{"formula": "amorphous InGaZnO4 of low density (5.53 g/cm³)", "case": "metal with a share of the trapped electrons at interstitial H (charge -1; with two electrons trapped on metals)", "xc": "HSE06 ΔSCF on r2SCAN geometries", "remark": "not checked against measurements; a learned potential made the glass; some sites may ionize in a larger cell; most sites include a lasting rearrangement of the glass; most sites are probably less stable than at charge +1", "1σ spread of the Ga 2p core-level binding-energy shift over 7 sites where that atom is Ga [eV]": 0.42}